Simulation summary

SevenNet-l3i5 (machine-learned potential) predicts that GaIn2Sb3 (Pm, no. 6) has a formation energy per atom of -0.12 eV/atom.
DFT (LDA) predicts that a Bi(Sn) center in SnMoS4 (P-6m2, no. 187) (on 1 of 4 sublattice sites) has a substitutional energy of 1.40 eV.
DFT-r2SCAN gives CoCuAl4 (I422) a calculated band gap of 0.00 eV.
PBE0@PBE gives the (010) face of AgLi2Br3 (C2/m, no. 12) (film thickness 12.0 Å) an EA of 2.70 eV.
DFT-PBEsol gives the (100) face of GaInN2 (Pmn21, no. 31) (film thickness 6.8 Å) (remark: doubtful: it includes the strain energy of another functional's geometry) a surface energy of 1.49 J m-2.
DFT-HSE06 gives N substituting for O (site 3 of 4) in LuScSi2O7 (C2) (1 in 21) a calculated largest energy gap near the Fermi level of 3.338 eV, a calculated energy gap between occupied and unoccupied states of 2.790 eV, a total spin magnetic moment of the cell of 1 μ_B and a largest single-site spin moment (m_max) of 0.523 μ_B.
DFT-PBE gives the (110) face of MnMgK2F6 (C2/m, no. 12) (film thickness 9.3 Å) an E_vac − E_VBM of 3.63 eV.
PBE+D3(BJ) gives a V(Mo)[0] center (site 1 of 2) in Mo3WS6Se2 (P-6m2, no. 187) (36-atom simulation cell) (remark: doubtful: the moment doesn't fit the electron count, so bands are partly filled on this k-mesh) a total spin magnetic moment of the cell of 0.750 μ_B and a largest single-site spin moment (m_max) of 0.095 μ_B.
LAK gives the (11-20) face of Al2AsSb (R3m, no. 160) (film thickness 12.7 Å) a calculated lowest direct bandgap of 1.702 eV.
DFT-HSE06 gives MoW2S3Se3 (Cm, no. 8) a calculated band gap of 1.41 eV.
DFT-PBE gives the (110) face of orthorhombic tridymite (SiO2) (C2221, no. 20) (film thickness 13.2 Å) a ⟨dNN⟩ of 1.593 angstrom, a separation of the film's two opposite outermost atomic planes of 12.11 angstrom and a minimum nearest-neighbour distance of 1.539 angstrom.
MACE-MPA-0+D3(BJ) (machine-learned potential) gives a Mg(Cd)[0] center (site 2 of 2) in ZnCd2MgO4 (R3m, no. 160) (relative to the pure elements, supercell of 32 atoms) a ΔEf of -3.44 eV.
r2SCAN+rVV10 gives a V(Ti)[0] center in TiC (P63/mmc, no. 194) (32-atom supercell, C-rich conditions) (remark: doubtful: it includes the strain energy of another functional's geometry) a ΔEf of 7.42 eV.
PET-MAD-S 1.6 (machine-learned potential) gives HgCd4Te5 (I-4, no. 82) a Hill-averaged shear modulus GH of 9.35 GPa, a VRH-averaged elastic modulus E of 25.89 GPa, a second-order elastic constant C11 of 47.30 GPa, a second-order elastic constant C12 of 30.59 GPa, a second-order elastic constant C13 of 34.25 GPa and a second-order elastic constant C33 of 43.43 GPa.
DFT-PBEsol gives a P(O) center (6-fold site) in Fe3Li3TeO8 (R-3m, no. 166) (doped with 6.25% phosphorus) a D(E) averaged from about 0.4 eV below to about 0.4 eV above EF of 0.453 states/eV per atom, a spin polarization near the Fermi level of -76.13 %, a total spin magnetic moment of the cell of 21.88 μ_B and a largest single-site spin moment (m_max) of 3.684 μ_B.
DFT-PBEsol predicts that a thin (001)-oriented layer of Al4Ga (~12 Å thick ({311} of the parent cubic lattice), outermost Al replaced by Zn) (remark: doubtful) has a D(E) averaged from about 0.2 eV below to about 0.2 eV above EF of 0.414 states/eV per atom.
Experiment gives AlN (phase not stated) an electron affinity of 1.9 eV (clean surface, approximate). DFT-PBE gives the (110) face of 3C-AlN (film thickness 18.6 Å) an EA of 2.85 eV.
PET-OMat-S (machine-learned potential) gives CrTi2N3 (C2/m, no. 12) a volume per atom of 9.3 Å3/atom.
DFT-PBEsol predicts that a C(N) center (next to 2 Lu and 4 Ti) in TiLuN2 (P4/mmm, no. 123) (on 1 of 16 sublattice sites) has a D(E) averaged from about 0.4 eV below to about 0.4 eV above EF of 0.268 states/eV per atom.
PET-MAD-S 1.6 (machine-learned potential) gives SnHgNa2 (F-43m, no. 216) a volume per atom of 23.7 Å3/atom.
DFT-PBEsol predicts that Cs3P2Br9 (P-3m1) (remark: doubtful) has an electron effective mass m* of 0.34 m_e.
Experimentally, CdS (phase not stated) has an ionisation energy of 6.7 eV (single crystal, (110) face, 1x1 surface). DFT-PBE gives the (110) face of zinc-blende CdS (F-43m, no. 216) (film thickness 12.5 Å) an E_vac − E_VBM of 5.99 eV.
MACE-MPA-0+D3(BJ) (machine-learned potential) gives a Ti(Pb)[0] center in tetragonal TiPbO3 (P4mm, no. 99) (relative to the pure elements, supercell of 30 atoms) a ΔEf of -1.71 eV.
PBEsol+U gives BaCa3Ti4O12 (Im-3m) (remark: doubtful: it includes the strain energy of another functional's geometry) a mixing enthalpy with respect to Pm-3m BaTiO3 and Pm-3m CaTiO3 of 6.842 meV per atom.
DFT-PBE gives a Zr(Sc) center in Al3ScO6 (R3, no. 146) (on 1 of 4 sublattice sites) a total spin magnetic moment of the cell of 1 μ_B.
DFT-PBEsol gives a Br(S) center (next to 3 Cd and 1 Hg) in HgCdS2 (P3m1, no. 156) (doped with 12.5% bromine) a unit-cell edge length a of 4.237 angstrom, a c of 6.803 angstrom, an average nearest-neighbor distance at the 4-coordinate dopant site of 2.885 angstrom and a volume change per atom of 5.206 %.
DFT-PBE gives the (11-20) surface of MgPtO2 (R-3m) (7.4 Å film) an E_vac − EF of 4.41 eV.
DFT (LDA) predicts that a V(Y)[0] center in rock-salt YN (32-atom simulation cell) has a largest single-site spin moment (m_max) of 0.086 μ_B.
rev-vdW-DF2 predicts that WSeTe (P-6m2) has a unit-cell edge length a of 3.415 angstrom and a c of 13.61 angstrom.
DFT-r2SCAN gives the (100) surface of RuB2 (Pmmn) (4.3 Å film) an E_vac − EF of 4.91 eV.
DFT-PBEsol predicts that the (11-20) face of ZnMgO2 (P3m1, no. 156) (film thickness 6.5 Å) has a ⟨dNN⟩ of 1.908 angstrom, a separation of the film's two opposite outermost atomic planes of 5.001 angstrom and a minimum nearest-neighbour distance of 1.868 angstrom.
SCAN predicts that Al2Ga4P3Sb2As (Cm, no. 8) has a reciprocal of the direction-averaged inverse hole effective mass of 0.172 m_e.